First-principles data

Q: What does r2SCAN meta-GGA give for Cr2NbC2N [#38]?
A: The wavenumber of the lowest-lying optical phonon at the Brillouin zone centre (negative if imaginary) is 271.6 cm⁻¹.